DFT results

## Ga-doped InSb (F-43m, 4.5×10²⁰ cm⁻³, 3.12% of In sites substituted), without spin-orbit coupling, r2SCAN+rVV10 cell size and shape kept as before doping, periodically spaced neutral dopants
r2SCAN results
remark: not checked against measurements
dopant scattering strength for electrons 0.74 eV from the band edge at scattering vector 0.83 Å⁻¹, as rms matrix element times cell volume: 85 eV Å³

## InN:Ge (P63mc, [Ge] = 2.0×10²¹ cm⁻³, 6.25% of In sites), periodically doped with neutral impurities, r2SCAN cell parameters from before doping, excluding SOC
TASK on r2SCAN geometries results
remark: not checked against measurements
dopant scattering strength for electrons 1.44 eV from the band edge at scattering vector 0.55 Å⁻¹, as rms matrix element times cell volume: 63 eV Å³

## chlorine-doped α-Ga2O3, R-3c, with Cl substituting for 1.04% of the O atoms (6.5×10²⁰ /cm³), periodically doped with neutral impurities, r2SCAN cell parameters from before doping, excluding SOC
r2SCAN results
remark: not checked against measurements
dopant scattering strength for electrons 1.04 eV from the band edge at scattering vector 0.59 Å⁻¹, as rms matrix element times cell volume: 29 eV Å³

## In-site-doped In2O3 (Ia-3) with [Ge]/([Ge] + [In]) = 1.56% (4.8×10²⁰ cm⁻³), neutral dopants periodically arranged on sites of symmetry -3 with 6-fold oxygen coordination, undoped lattice constants from r2SCAN, SOC omitted
TASK on r2SCAN geometries results
remark: not checked against measurements; another form is close in energy, and other methods may prefer it
dopant scattering strength for electrons 0.99 eV from the band edge at scattering vector 0.54 Å⁻¹, as rms matrix element times cell volume: 54 eV Å³